| crystal | space group | case | theory | remark | result |
|---|---|---|---|---|---|
| elpasolite CuKCs2F6 | - | - | r2SCAN+U | - | maximum local moment m_max 1.23 μ_B; spontaneous magnetization 0.00 T; energy of the lowest non-ferromagnetic order relative to the ferromagnetic state -1 meV per magnetic atom |
| half-Heusler RhHfSb | - | - | hybrid DFT (HSE06) | - | calculated smallest direct gap 2.23 eV; calculated band gap with SOC 1.46 eV; volumetric mass density 10.98 g/cm^3; E_hull (compound itself excluded from the hull) -326 meV per atom |
| In2Se2S | I41md, #109 | - | DFT (r2SCAN) | - | r2SCAN electron-phonon coupling constant λ at a doping of 0.1 holes per atom 0.54; r2SCAN ω_ln for hole doping of 0.1 per atom 3.6 meV; r2SCAN-based critical temperature for superconductivity in anisotropic theory under p-type doping of 0.1 holes per atom 0.5 K; superconducting T_c at 0.1 holes/atom (r2SCAN) 0.5 K |
| PdNiSi2 | P21/m, #11 | - | DFT (r2SCAN) | - | shear modulus of elasticity 73 GPa; elastic modulus 191 GPa |
| W2GaNaO8 | C2/c, #15 | temperature: 900, bands: hse06, carriers: electrons, doping: 19 | phonons at Γ and the response to a field (r2SCAN+U) | - | static dielectric constant ε_s (AMSET input) 13.9; effective polar optical phonon energy ħω_po 69 meV |
| Ag5Sn3 | Cmcm | (113) surface | DFT (r2SCAN) | - | surface energy σ 0.50 J/m2 |
| BeSiSb2 | I-42d, #122 | (211) slab | DFT (r2SCAN) | may be polar | surface energy σ 0.88 J/m2 |
| BeMgSi2P4 | I-4, #82 | - | strained cells' levels (r2SCAN, without spin-orbit coupling) | - | valence-band deformation potential 2.1 eV |
| BeZnGe2N4 | I-4, #82 | - | DFT (r2SCAN) | - | shear modulus of elasticity 124 GPa; elastic modulus 308 GPa |
| L12 Fe3Ge | - | - | r2SCAN+DMFT at 600 K with a fixed double counting, paramagnetic, with an assumed rate for phonons | - | dc resistivity ρ at T = 600 K (DMFT) 109 micro-ohm cm; thermoelectric power calculated within DMFT at 600 K -3.8 uV/K |
| Bi3SnPt2 | P21, #4 | - | r2SCAN+rVV10 | - | ratio of the second-largest to the largest principal plasma energy 0.99; flat-surface solar absorptance 36 %; light transmittance τ_v of a layer of thickness 200 nm under daylight illumination 0.00 %; localised surface plasmon Q factor (−ε_1/ε_2) for 555 nm light 0.21; reflectivity R(λ = 555 nm) 64 %; polarization-dependent reflectance difference (555 nm) 1 points |
| La2YSb2 | Pnma | - | DFT-PBEsol | - | volume per atom 32.0 Å³/atom |
| La4O | Pm-3m, #221 | - | r2SCAN+rVV10 | - | shear modulus of elasticity 25 GPa; elastic modulus 64 GPa |
| calcite-type indium borate | R-3c, #167 | - | an optimally tuned hybrid (PBE-based, with a spin-orbit correction) | - | calculated E_g^dir − E_g (optimally tuned hybrid) 0.49 eV |
| ZnAg2SiS4 | Pc, #7 | - | r2SCAN+rVV10 | - | phonon thermal conductivity κ_ph in the direction where it is highest, from the Boltzmann equation with r2SCAN at 300 K 0.60 W/m·K |
| Zr6CO2 | P-31m, #162 | - | DFT (r2SCAN) | - | magnetic moment per atom 0.00 μB per atom |